## Ca2CuPd2 (space group #12)
HSE06 results
density of states within about 0.4 eV of the Fermi energy: 0.278 states/eV per atom

## In4AlGaAs4Sb2 (space group C2/m)
r2SCAN results
density of states within about 0.4 eV of the Fermi energy: 0.419 states/eV per atom
In2AlAs2Sb–In2GaAs2Sb mixing energy (P-3m1 endmembers as reference): -0.025 meV per atom

## Hf3CoSi3 (space group C2/m), Ge substituting for Si (next to 3 Co, 5 Hf and 1 Si), 1 in 18
vdW-DF2 results
density of states within about 0.4 eV of the Fermi energy: 0.515 states/eV per atom

## Hf3Pd5 (space group #123), Ni_{Pd} (site 2 of 3), 1 in 20
r²SCAN+rVV10 results
density of states within about 0.4 eV of the Fermi energy: 0.495 states/eV per atom

## AgAu3Bi2In2 (space group #47)
PBEsol results
density of states within about 0.4 eV of the Fermi energy: 0.404 states/eV per atom

## As2IrRuSc (space group #22)
PBEsol results
density of states within about 0.4 eV of the Fermi energy: 0.464 states/eV per atom
ScRu2As2–ScIr2As2 mixing energy (I4/mmm endmembers as reference): -18.93 meV per atom

## MnSe4Yb2 (space group #141)
r2SCAN results
remark: 4f moments left out
density of states within about 0.4 eV of the Fermi energy: 0.001 states/eV per atom
largest local spin magnetic moment μ_spin: 4.430 μB

## Ta2Si (space group I4/mcm), Be substituting for Si, 6.25% Be
r2SCAN results
density of states within about 0.4 eV of the Fermi energy: 0.530 states/eV per atom

## Ba3Ge2Si2 (space group #71), As_{Si}, 1 in 10
optB88-vdW results
density of states within about 0.4 eV of the Fermi energy: 0.525 states/eV per atom

## GeSe4Sn2 (space group #12)
PBEsol results
density of states within about 0.4 eV of the Fermi energy: 0.348 states/eV per atom
Voigt–Reuss–Hill shear modulus: 16.19 GPa
VRH Young's modulus: 43.56 GPa
highest phonon frequency at q = 0 for the cell used in the calculation: 201.2 cm⁻¹
polycrystalline Poisson's ratio ν (Hill average): 0.346
polycrystalline longitudinal elastic wave velocity v_l: 3.422 km/s

## LaCuO3 (space group R-3c), Cl substituting for O, 1 in 24
PBEsol results
density of states within about 0.4 eV of the Fermi energy: 0.284 states/eV per atom

## Br3Tc (space group #59), neutral v_{Br} (site 1 of 4), 32-atom cell
rVV10 results
density of states within about 0.4 eV of the Fermi energy: 0.974 states/eV per atom

## Cl4ORuTl, atomically thin sheet
rMS-RPBEl results
density of states within about 0.4 eV of the Fermi energy: 0.429 states/eV per atom

## 4Hb-S2Ta (space group #194)
HSE03 results
density of states within about 0.4 eV of the Fermi energy: 0.457 states/eV per atom

## TiNbWO8 (space group Amm2), Zr substituting for Nb, 1 in 4
HSE06 results
remark: doubtful: the cell isn't fully relaxed
density of states within about 0.4 eV of the Fermi energy: 0.006 states/eV per atom
cell spin magnetic moment: 5 μB
largest local spin magnetic moment μ_spin: 0.890 μB

## TaVCr2W2Mo2 (space group P-4m2)
optPBE-vdW results
density of states within about 0.4 eV of the Fermi energy: 0.567 states/eV per atom

## Al3Cu4GaY2 (space group #115)
optPBE-vdW results
density of states within about 0.4 eV of the Fermi energy: 0.486 states/eV per atom

## La4Y2PSb5 (space group P-1)
TM results
density of states within about 0.4 eV of the Fermi energy: 0.189 states/eV per atom

## L12 CrPt3, Sb_{Cr}, 1 in 8
r2SCAN results
density of states within about 0.4 eV of the Fermi energy: 1.053 states/eV per atom
spin polarisation near the Fermi level: 48.81 %
largest local spin magnetic moment μ_spin: 3.273 μB

## AlCu5Ni6 (space group #71), Ag_{Cu} (site 3 of 3), 1 in 15
SOGGA results
density of states within about 0.4 eV of the Fermi energy: 1.144 states/eV per atom

## Nb2C (space group Pnma)
OFR2 results
density of states within about 0.4 eV of the Fermi energy: 0.441 states/eV per atom

## Ba2AuSi (space group R3m)
PBEsol results
density of states within about 0.4 eV of the Fermi energy: 0.749 states/eV per atom

## Al3Cu2La (space group #191), neutral v_{La}, 72-atom cell
PBEsol results
density of states within about 0.4 eV of the Fermi energy: 0.335 states/eV per atom

## GeLa6Te5 (space group #12)
MGGAC results
density of states within about 0.4 eV of the Fermi energy: 0.520 states/eV per atom